Pb1 Se1 Sn4 Te4 (No. 139) by SevenNet-0 (machine-learned potential) -> VRH shear modulus G 20.43 GPa, E_Hill 51.83 GPa, elastic stiffness coefficient c11 65.14 GPa, elastic stiffness coefficient c12 40.00 GPa, elastic stiffness coefficient c13 5.85 GPa, elastic stiffness coefficient c33 102.2 GPa
Co3 Ni6 Pt2 Rh5 (No. 42) by SevenNet-0 (machine-learned potential) -> VRH shear modulus G 66.72 GPa, E_Hill 181.7 GPa, maximum phonon frequency at Γ (simulation cell) 259.4 cm⁻¹, energy of mixing ΔE_mix (reference states: PtCo4Ni3 and PtRh4Ni3, both in space group Pmm2) 8.194 meV per atom, ν (Hill average) 0.362, longitudinal sound speed in the polycrystalline material 5.126 km s⁻¹
Co2 Fe3 Mn1 (No. 164) by PET-OMat-S (machine-learned potential) -> VRH shear modulus G 90.80 GPa, E_Hill 237.3 GPa, maximum phonon frequency at Γ (simulation cell) 284.8 cm⁻¹, energy of mixing ΔE_mix (reference states: CoFe and MnFe, both in space group Pm-3m) 39.81 meV per atom, ν (Hill average) 0.307, longitudinal sound speed in the polycrystalline material 6.231 km s⁻¹
Pd5 Pt3 W1 (No. 44) by PET-OMAD-S (machine-learned potential) -> VRH shear modulus G 81.50 GPa, E_Hill 219.0 GPa, maximum phonon frequency at Γ (simulation cell) 215.9 cm⁻¹, energy of mixing ΔE_mix (reference states: WPt8 and WPd8, both in space group I4/mmm) -22.83 meV per atom, ν (Hill average) 0.343, longitudinal sound speed in the polycrystalline material 4.573 km s⁻¹
Cd1 Cl2 F2 Rb2 (No. 139) by PET-MAD-S 1.6 (machine-learned potential) -> VRH shear modulus G 15.69 GPa, E_Hill 39.96 GPa, elastic stiffness coefficient c11 62.20 GPa, elastic stiffness coefficient c12 27.80 GPa, elastic stiffness coefficient c13 11.84 GPa, elastic stiffness coefficient c33 45.32 GPa
Au1 Ir2 Lu1 Mg3 Y2 (No. 38) by PET-MAD-S 1.6 (machine-learned potential) -> VRH shear modulus G 33.68 GPa, E_Hill 89.71 GPa, maximum phonon frequency at Γ (simulation cell) 306.3 cm⁻¹, energy of mixing ΔE_mix (reference states: Mg3Y3Ir2Au and Mg3Lu3Ir2Au, both in space group P-62m) -2.088 meV per atom, ν (Hill average) 0.332, longitudinal sound speed in the polycrystalline material 3.853 km s⁻¹
ordered HfTe1.5Se1.5 (No. 6) by rVV10 -> VRH shear modulus G 18.03 GPa, E_Hill 46.63 GPa, maximum phonon frequency at Γ (simulation cell) 208.0 cm⁻¹, energy of mixing ΔE_mix (reference states: HfTe3 and HfSe3, both in space group P-1) 5.637 meV per atom, ν (Hill average) 0.293
ordered Sn0.8Ge0.2Te (No. 79) by PET-OMAD-S (machine-learned potential) -> VRH shear modulus G 20.20 GPa, E_Hill 51.43 GPa, elastic stiffness coefficient c11 103.2 GPa, elastic stiffness coefficient c12 17.75 GPa, elastic stiffness coefficient c13 -0.84 GPa, elastic stiffness coefficient c33 102.7 GPa
Ba1 Cr1 Nb1 O6 Sr1 (No. 216) by DFT (PBEsol) (remark: not the ground state) -> VRH shear modulus G 107.4 GPa, E_Hill 268.1 GPa, maximum phonon frequency at Γ (simulation cell) 781.0 cm⁻¹, largest single-site spin moment (m_max) 2.610 Bohr magnetons, ν (Hill average) 0.248, longitudinal sound speed in the polycrystalline material 7.173 km s⁻¹
FePd2Pt2 (Cm) by EAM (force field) -> VRH shear modulus G 68.38 GPa, E_Hill 188.5 GPa, maximum phonon frequency at Γ (simulation cell) 214.1 cm⁻¹, energy of mixing ΔE_mix (reference states: FePt4 and FePd4, both in space group I4/m) 25.66 meV per atom, ν (Hill average) 0.378, longitudinal sound speed in the polycrystalline material 4.725 km s⁻¹
AcHO2 (P21/m) by MACE-MPA-0 (machine-learned potential) -> VRH shear modulus G 32.59 GPa, E_Hill 85.87 GPa, ν (Hill average) 0.317, longitudinal sound speed in the polycrystalline material 4.147 km s⁻¹, polycrystalline transverse sound velocity 2.145 km s⁻¹, elastic-constant Debye temperature TD 288.4 K
HfZr3Ta4Nb4 (Cm) by PET-OMat-S (machine-learned potential) -> VRH shear modulus G 32.73 GPa, E_Hill 90.91 GPa, maximum phonon frequency at Γ (simulation cell) 192.6 cm⁻¹, energy of mixing ΔE_mix (reference states: HfTaNb and ZrTaNb, both in space group P3m1) 0.124 meV per atom, ν (Hill average) 0.389, longitudinal sound speed in the polycrystalline material 4.062 km s⁻¹